Simulation summary

Task: estimate the HSE06 result for K2NaScF6 (space group Fm-3m) (on the lattice of K2NaAlF6).
Answer: calculated VBM–CBM gap 9.88 eV

Q: What does optB88-vdW give for AlAu2Ti (space group Fm-3m, no. 225)?
A: The calculated VBM–CBM gap is 0.00 eV.

Task: estimate the PBEsol result for ScLiS2 (space group R-3m, no. 166) (P = 4 GPa).
Answer: calculated VBM–CBM gap 1.18 eV

Task: estimate the PBEsol result for Ti2CS (space group P63/mmc) (at 2.5 GPa).
Answer: calculated VBM–CBM gap 0.00 eV
When Ti2CS (MAX phase, P63/mmc) at ambient pressure is measured, the band gap is 0 eV (a metal, no gap).